Simulation summary

According to PET-OMAD-S (machine-learned potential), MgTiRhTl (space group F-43m) (remark: without LO-TO splitting) has a top zone-centre optical mode of 296 cm-1. At the HSE12 level, SrMgGe (space group Pnma) shows a theoretical direct band gap of 0.571 eV. At the PBEsol+D3(BJ) level, Cs5AgCl4 (space group I4/mmm) (under uniaxial strain of +0.8% in the [001] direction) shows a theoretical band gap Eg of 1.23 eV. At the r²SCAN level, Ba2SrIn2As3P (space group Cm) (remark: doubtful) shows an average electron effective mass of 0.31 m0. According to GGA-PBEsol, K2TiRuO6 (space group Amm2) has a near-Fermi-level density of states (DOS, window half-width ≈ 0.2 eV) of 0.248 states/eV per atom, a Hill shear modulus of 38.26 GPa, a Hill Young's modulus EH of 95.98 GPa, a Hill-averaged Poisson ratio of 0.254, a vL (polycrystal) of 5.533 km s⁻¹ and a transverse sound velocity vt of the polycrystalline aggregate of 3.177 km s⁻¹. At the HISS level, ordered Ba2Zn0.75Cd0.25 (space group C2/m) shows a theoretical band gap Eg of 0.00 eV. According to PET-OMat-S (machine-learned potential), HfAuAg2 (space group I4/mmm) has a Hill shear modulus of 32.58 GPa, a Hill Young's modulus EH of 90.05 GPa, a c11 of 153.1 GPa, a c12 of 129.9 GPa, a c13 of 109.7 GPa and a c33 of 144.8 GPa. At the GGA-PBEsol level, ordered Sn0.25Si0.75 (space group Pmmn) ((010) in-plane biaxial strain of -0.75%) shows an energy difference ΔE with respect to the unstrained lattice of 1.402 meV per atom and a mean in-plane normal stress in the tension-positive convention of -1.224 GPa. At the M06-SX level, SnZr3STe7 (space group P3m1) shows a near-Fermi-level density of states (DOS, window half-width ≈ 0.4 eV) of 0.128 states/eV per atom. According to optB88-vdW, Sn2PtSSe5 (space group P3m1) has a frequency of the lowest Γ-point optical mode (negative values denote imaginary frequencies) of 13.26 cm-1. According to GGA-PBEsol, CaRhGeSi2 (space group I4mm) (remark: without LO-TO splitting) has a top zone-centre optical mode of 377 cm-1. At the HSE level, Zn3HgS2Se2 (space group R3m) shows a theoretical direct band gap of 1.712 eV.